Mg2HfZrRh4 [P4/mmm, no. 123] was studied in HISS, where its density of states within about 0.4 eV of the Fermi energy equals 0.151 states/eV per atom. Within DFT (PBEsol), ZrMnPt2 [P4/mmm, no. 123] is found to have a density of states within about 0.4 eV of the Fermi energy of 0.594 states/eV per atom, a spin polarization near the Fermi level of -64.98 % and a highest spin moment of any atom of 3.029 μB. Within DFT (PBEsol), a neutral Te-on-Sc antisite defect in ScTe [P4/nmm, no. 129] (periodic cell with 32 atoms) is found to have a density of states within about 0.4 eV of the Fermi energy of 0.636 states/eV per atom. K2HfNbO6 [Fm-3m] was studied in BEEF-vdW, where its density of states within about 0.4 eV of the Fermi energy equals 0.492 states/eV per atom. Within DFT-LDA, Sn7Ge3Si4 [Cm, no. 8] is found to have a density of states within about 0.4 eV of the Fermi energy of 0.183 states/eV per atom. Within hybrid DFT (HSE06), a neutral missing Pt atom (site 2 of 5) in Mg3ScPt12 [P4/mmm, no. 123] (periodic cell with 32 atoms) is found to have a density of states within about 0.4 eV of the Fermi energy of 0.610 states/eV per atom. S replacing Se (site 1 of 2) in Sc8C3Se4O [R-3m, no. 166] (site fraction 1/8) was studied in DFT (PBEsol), where its density of states within about 0.4 eV of the Fermi energy equals 0.274 states/eV per atom. Within DFT (r2SCAN), a neutral W-on-Al antisite defect (next to 9 Al and 3 W) in WAl5 [P-1, no. 2] (periodic cell with 36 atoms) is found to have a density of states within about 0.4 eV of the Fermi energy of 0.259 states/eV per atom. Within DFT-LDA, TiCo3 [P63/mmc] is found to have a density of states within about 0.4 eV of the Fermi energy of 1.545 states/eV per atom, a spin polarization near the Fermi level of -10.21 % and a highest spin moment of any atom of 0.265 μB. K replacing Ba (site 1 of 2) in Ba3Fe2ZnO9 [P-3m1, no. 164] (site fraction 1/6) was studied in PBEsol+U+SOC, where its density of states within about 0.4 eV of the Fermi energy equals 0.581 states/eV per atom, its total magnetic moment per cell equals 14.09 μB, its highest spin moment of any atom equals 3.586 μB and its max. abs. orbital moment on a single atom equals 0.020 μB. Within r²SCAN+rVV10, Sn replacing Al (8-fold site) in Sc3Co2Al4 [P-6, no. 174] (site fraction 1/12) (remark: doubtful) is found to have a density of states within about 0.4 eV of the Fermi energy of 0.474 states/eV per atom, a spin polarization near the Fermi level of -12.30 %, a total magnetic moment per cell of 0.511 μB and a highest spin moment of any atom of 0.923 μB. Within DFT (PBEsol), a neutral missing Ni atom (next to 12 Ni) in Ni7Al [Fm-3m, no. 225] (periodic cell with 32 atoms) is found to have a density of states within about 0.4 eV of the Fermi energy of 1.262 states/eV per atom, a spin polarization near the Fermi level of -41.07 %, a total magnetic moment per cell of 11.88 μB and a highest spin moment of any atom of 0.598 μB. Within BEEF-vdW, Nb replacing In in NaCl-type InSe (site fraction 1/16) is found to have a density of states within about 0.4 eV of the Fermi energy of 0.460 states/eV per atom. Ag replacing Zn in MgNi4Zn [F-43m, no. 216] (site fraction 1/4) was studied in hybrid DFT (HSE06), where its density of states within about 0.4 eV of the Fermi energy equals 0.613 states/eV per atom. Neutral interstitial N in Sc2Ag3 [I4/mmm, no. 139] (periodic cell with 25 atoms) was studied in DFT-LDA, where its density of states within about 0.4 eV of the Fermi energy equals 0.671 states/eV per atom. Within DFT (r2SCAN), CoPtGeSi [Pmc21] is found to have a density of states within about 0.4 eV of the Fermi energy of 0.239 states/eV per atom. NiCu2Zn3 [P-3m1, no. 164] was studied in MS-B86bl, where its density of states within about 0.4 eV of the Fermi energy equals 0.346 states/eV per atom. CoPdZrSi2 [F222, no. 22] was studied in hybrid DFT (HSE06), where its density of states within about 0.4 eV of the Fermi energy equals 0.417 states/eV per atom, its VRH shear modulus G equals 99.91 GPa, its aggregate Young's modulus Y (VRH) equals 255.0 GPa, its mixing energy relative to Co2ZrSi2 and Pd2ZrSi2 in the I4/mmm structure equals 91.65 meV atom⁻¹, its Poisson's ratio ν_H in the Hill approximation equals 0.276 and its polycrystalline longitudinal elastic wave velocity v_l equals 6.677 km s⁻¹. Within LDA+SOC, PuZn2 [Fd-3m] is found to have a density of states within about 0.4 eV of the Fermi energy of 1.639 states/eV per atom, a highest spin moment of any atom of 4.537 μB and a max. abs. orbital moment on a single atom of 2.113 μB. Within r²SCAN+rVV10, Ta3RuSe8 [Cm, no. 8] is found to have a density of states within about 0.4 eV of the Fermi energy of 0.425 states/eV per atom. Within DFT (r2SCAN), Ni replacing Fe in cubic BaFeO3 [Pm-3m, no. 221] (site fraction 1/7) (remark: doubtful: the cells may differ in a second way, such as a distortion that only some of them made, so their differences needn't come from the stated change) is found to have a density of states within about 0.4 eV of the Fermi energy of 0.127 states/eV per atom, a spin polarization near the Fermi level of 53.25 % and a highest spin moment of any atom of 3.060 μB. Within DFT (r2SCAN), Li replacing Mg (next to 1 Au, 8 Mg and 3 Pt) in Mg7Pt2Au2 [Imm2, no. 44] (Li doping level: 4.76%) is found to have a density of states within about 0.4 eV of the Fermi energy of 0.309 states/eV per atom. Within DFT (r2SCAN), a neutral Hf vacancy (site 3 of 3) in Hf3Nb3TiC7 [Cm] (42-atom cell) is found to have a density of states within about 0.4 eV of the Fermi energy of 0.254 states/eV per atom. Au5SnAs2 [Immm, no. 71] was studied in mBEEF, where its density of states within about 0.4 eV of the Fermi energy equals 0.368 states/eV per atom.